We ran HSE06 on Ca2Pt2Cd intermetallic in #71 (remark: not checked against measurements) and found that its ρ₀λ product along a (constant mean free path approximation) is 11.4 ×10⁻¹⁶ Ω m², its ρλ along the b axis at constant λ is 14.6 ×10⁻¹⁶ Ω m², its resistivity–mean free path product for transport along c, constant-λ approximation is 20.6 ×10⁻¹⁶ Ω m² and its directionally averaged resistivity–mean free path product, constant-λ approximation is 14.6 ×10⁻¹⁶ Ω m². When C14 Os2Y is calculated with HSE06 (remark: not checked against measurements; the lattice has imaginary phonons at 295 K in one or more functionals; this method has a lower state, which isn't used), the ρ₀λ product along a (constant mean free path approximation) is 14.1 ×10⁻¹⁶ Ω m², the resistivity–mean free path product for transport along c, constant-λ approximation is 9.50 ×10⁻¹⁶ Ω m² and the directionally averaged resistivity–mean free path product, constant-λ approximation is 12.2 ×10⁻¹⁶ Ω m². We ran TASK on Lu2Ni2In intermetallic in #65 (cell chosen so that a < b) (remark: not checked against measurements) and found that its ρ₀λ product along a (constant mean free path approximation) is 9.46 ×10⁻¹⁶ Ω m², its ρλ along the b axis at constant λ is 30.0 ×10⁻¹⁶ Ω m², its resistivity–mean free path product for transport along c, constant-λ approximation is 11.3 ×10⁻¹⁶ Ω m² and its directionally averaged resistivity–mean free path product, constant-λ approximation is 13.2 ×10⁻¹⁶ Ω m².